DFT results

SiC (F-43m, #216), in tension along [211], other stresses relaxed / PBEsol / true axial stress σ_t under 1% tensile strain 4.52 GPa / true axial stress σ_t under 2.5% tensile strain 11.1 GPa / true axial stress σ_t under 5% tensile strain 21.3 GPa / true axial stress σ_t under 7.5% tensile strain 30.5 GPa / true axial stress σ_t under 10% tensile strain 38.4 GPa / true axial stress σ_t under 12.5% tensile strain 44.7 GPa
cubic BAs (F-43m), Ta migration by the interstitial mechanism, path: the lowest for long-range travel, charge +1 / r2SCAN (remark: a rival form or path lies close; not checked against measurements) / migration barrier at a hydrostatic volumetric strain of -1.5% 3.113 eV / migration barrier at a hydrostatic volumetric strain of +1.5% 3.002 eV / migration energy at -2% biaxial strain in the (001) plane for the most favorable orientation 2.757 eV / migration energy at +2% biaxial strain in the (001) plane for the most favorable orientation 2.634 eV / minimum hopping barrier among orientations at ε = -1% under uniaxial stress σ ∥ [110] 3.058 eV / minimum hopping barrier among orientations at ε = +1% under uniaxial stress σ ∥ [110] 3.014 eV